Simulation summary

Bi2InSbTe6, neutral V_Te center (next to 2 Bi and 1 In) in a sheet, 20-site supercell
functional: SCAN
remark: doubtful
VBM depth below vacuum: 5.08 eV

2H-GaSb(10-10) surface, 15.2 Å thick
functional: DFT (r2SCAN)
VBM depth below vacuum: 4.62 eV
observed: GaSb (F-43m): ionisation energy = 4.91 eV